| Crystal | Symmetry | Case | Functional | Remark | Result | measured |
|---|---|---|---|---|---|---|
| AlInAsSb | Cm | - | DFT (r2SCAN) | - | computed largest spacing between adjacent energy levels near the Fermi level 0.431 eV; computed E_LUMO − E_HOMO 0.431 eV | - |
| HfTi3Bi2P2 | P3m1 | (11-20) surface, 5.5 Å film | DFT (r2SCAN) | doubtful | density of electronic states g(E) within roughly 0.2 eV on either side of the Fermi level 0.306 states/eV per atom | - |
| WZr2Ge2 | P4/mbm | - | r2SCAN+SOC | - | formation energy from the elements -0.65 eV per atom | - |
| SnFeMnTa | F-43m | neutral Fe-on-Sn antisite (FeSn), 32 atoms per supercell, pure elements as reference | DFT (r2SCAN) | doubtful: the cells may differ in a second way, such as a distortion that only some of them made, so their differences needn't come from the stated change | formation energy -0.34 eV | - |
| TaNi2Al3 | P4/mmm | (110) surface, 8.1 Å film | vdW-DF3-opt2 | - | electron work function 4.69 eV | - |
| Bi2STeI2 | - | Se substitutional on I (SeI) (site 2 of 2) in a sheet, on 1 of 12 sublattice sites | DFT (r2SCAN) | - | substitution energy E_sub 1.44 eV | - |
| Au4Ag7Sb | C2/m | - | hybrid DFT (HSE06) | - | computed E_gap 0.00 eV | - |
| ordered MoSe0.5Te1.5 | C2/m | - | hybrid DFT (HSE06) | - | computed minimum vertical band gap 1.418 eV; hole eff. mass (directional harmonic avg.) 1.691 m_e | - |
| HgPd4La | F-43m | - | MACE-MPA-0 (machine-learned potential) | - | atomic volume 19.2 Å3/atom | - |
| MoSi7C8 | P3m1 | - | revTPSS | - | density of electronic states g(E) within roughly 0.4 eV on either side of the Fermi level 0.121 states/eV per atom | - |
| V5W4 | P-3m1 | Mo substituting for W (next to 8 V), 1 in 16 | hybrid DFT (HSE06) | - | density of electronic states g(E) within roughly 0.4 eV on either side of the Fermi level 0.778 states/eV per atom | - |
| La2Pt3Sn | P63/mmc | Sb substituting for Sn, 1 in 6 | hybrid DFT (HSE06) | - | density of electronic states g(E) within roughly 0.4 eV on either side of the Fermi level 0.518 states/eV per atom | - |
| Nb2TaO6(100) surface | P4_2/mnm | t_film = 9.8 Å | DFT (r2SCAN) | - | average distance from each atom to its closest neighbor 1.939 angstrom; slab thickness d between the centres of the outermost atoms 9.622 angstrom; minimum interatomic distance 1.842 angstrom | - |
| RbSbTe2 | R3m | - | DFT-PBEsol | - | average electron effective mass 0.14 m_e | - |
| NbHf2Al4C6 | R-3m | vanadium substitutional on Hf, on 1 of 8 sublattice sites | hybrid DFT (HSE06) | - | density of electronic states g(E) within roughly 0.4 eV on either side of the Fermi level 0.141 states/eV per atom | - |
| NbTaSr2O6 | P4/mmm | neutral missing Ta atom (VTa), 40-atom supercell | TM | - | density of electronic states g(E) within roughly 0.4 eV on either side of the Fermi level 0.154 states/eV per atom | - |
| Zr2Pd3CoSi4 | C222 | - | TPSS | - | density of electronic states g(E) within roughly 0.4 eV on either side of the Fermi level 0.489 states/eV per atom; degree of spin polarisation around EF 2.95 %; largest local magnetic moment (spin contribution) 0.875 Bohr magnetons | - |
| V2Se3 | Cm | - | MACE-MPA-0 (machine-learned potential) | - | atomic volume 20.3 Å3/atom | - |
| Ta2WB2 | P4/mbm | (100) surface, 18.2 Å film | r2SCAN+SOC | - | density of electronic states g(E) within roughly 0.2 eV on either side of the Fermi level 0.315 states/eV per atom | - |
| AlAu2(010) surface | Cmc2_1 | t_film = 17.7 Å | r2SCAN+D3(BJ) | doubtful | electron work function 4.73 eV | - |
| ordered CdS0.6Se0.4(010) surface | Imm2 | t_film = 10.5 Å | hybrid DFT (HSE06) | - | computed minimum vertical band gap 2.314 eV | - |
| PtSnTiSe6 | P312 | 2D sheet, 1-layer | HISS+SOC | - | computed E_gap 1.18 eV | - |
| Al3As2Sb | Pm | neutral missing As atom (VAs) (site 1 of 4), 48-atom supercell | MS-PBEl | doubtful | total spin magnetic moment of the cell 0.490 Bohr magnetons; largest local magnetic moment (spin contribution) 0.038 Bohr magnetons | - |
| V2AuS4 | Imm2 | (110) surface, 9.2 Å film | DFT (r2SCAN) | - | density of electronic states g(E) within roughly 0.2 eV on either side of the Fermi level 0.356 states/eV per atom | - |
| MnScLi2Se4 | P2/m | - | DFT (r2SCAN) | - | density of electronic states g(E) within roughly 0.4 eV on either side of the Fermi level 0.225 states/eV per atom; degree of spin polarisation around EF 93.00 %; largest local magnetic moment (spin contribution) 4.090 Bohr magnetons | - |
| Ir7Y4Ge6 | Im-3m | neutral Ge-on-Ir antisite (GeIr) (4-fold site), 34-atom supercell | HISS | - | density of electronic states g(E) within roughly 0.4 eV on either side of the Fermi level 0.188 states/eV per atom | - |
| Ni8ZnSi2 | Immm | (010) surface, 9.3 Å film | rMS-RPBEl | - | density of electronic states g(E) within roughly 0.2 eV on either side of the Fermi level 0.953 states/eV per atom | - |
| Ag4Ni4Mg | I4/mmm | - | SevenNet-l3i5 (machine-learned potential) | - | atomic volume 15.0 Å3/atom | - |
| HgCuAgSiSe4 | I-4 | Zn substitutional on Hg (ZnHg), on 1 of 4 sublattice sites | DFT-PBEsol | - | substitution energy E_sub -0.60 eV | - |
| Ti5O | C2/c | - | OFR2 | doubtful: it includes the strain energy of another functional's geometry | formation energy from the elements -1.00 eV per atom | - |
| lead selenide | P6_3/mmc | - | MACE-MPA-0 (machine-learned potential) | - | stiffness matrix element C44 22.78 GPa; polycrystalline Poisson's ratio ν (Hill average) 0.312; longitudinal wave velocity of the polycrystalline aggregate 2.959 km s⁻¹; vt (polycrystal) 1.546 km s⁻¹; Debye temperature from elastic constants 164.8 K | PbSe (Fm-3m): Poisson's ratio 0.29 (300 K, ultrasonic pulse-echo), Debye temperature 138 K (200 K, calorimetric); PbSe (NaCl type, Fm-3m): longitudinal speed of sound 3220 m/s, transverse speed of sound 1760 m/s, or 1.76 km/s |
| NiPtTi6Si8 | Pm | neutral missing Ti atom (VTi) (site 3 of 6), 32-atom supercell | hybrid DFT (HSE06) | - | density of electronic states g(E) within roughly 0.4 eV on either side of the Fermi level 0.390 states/eV per atom | - |